Computed values

We ran WC on AgAu₅Mn₂Pd₃ (Cm) (remark: doubtful: it includes the strain energy of another functional's geometry) and found that its energy of mixing from Mn2Pd3Au6 and Mn2Pd3Ag6 in the C2/m structure is -11.77 meV/atom.